Simulation summary

Within MACE-MPA-0 (machine-learned potential), the (100) surface of IrO2 (P42/mnm) (6.8 Å film) is found to have a γ_surf of 1.7 J/m².

Within GGA-PBEsol, marcasite-type CrSb2(010) surface (film 3.4 angstroms in thickness) (remark: not the ground state) is found to have a γ_surf of 0.9 J/m².

B20 CoSi(001) surface (film 8.8 angstroms in thickness) was studied in GGA-PBEsol, where its γ_surf equals 2.2 J/m².

tetragonal rutile SnO2(100) surface (film 7.2 angstroms in thickness) was studied in GGA-PBEsol, where its γ_surf equals 1.3 J/m².

The (101) surface plane of Ni2B (nickel boride) (I4/mcm) (film 6.5 angstroms in thickness) was studied in SevenNet-0 (machine-learned potential), where its γ_surf equals 1.9 J/m².

Within GGA-PBEsol, the (001) surface of rock-salt ZnO (Fm-3m) (14.9 Å film) is found to have a γ_surf of 0.8 J/m².

Pb3S2Se(110) surface (I4/mmm) (film 6.0 angstroms in thickness) was studied in GGA-PBEsol, where its γ_surf equals 0.2 J/m².

The (0001) surface of alpha-quartz GeO2 (P3221) (5.7 Å film) was studied in PBE+D3(BJ), where its γ_surf equals 1.7 J/m².

Within PET-OMat-S (machine-learned potential), GaBSb2(11-20) surface (R3m) (film 6.0 angstroms in thickness) is found to have a γ_surf of 0.4 J/m².

The (11-20) surface plane of ZrTiN2 (zirconium titanium nitride) (P-6m2) (film 7.6 angstroms in thickness) was studied in SevenNet-0 (machine-learned potential), where its γ_surf equals 2.1 J/m².

Zn2SeS(11-20) surface (P3m1) (film 9.7 angstroms in thickness) was studied in GGA-PBEsol, where its γ_surf equals 0.4 J/m².

Ti2N2O(110) surface (Cmc21) (film 5.2 angstroms in thickness) was studied in GGA-PBE, where its γ_surf equals 1.1 J/m².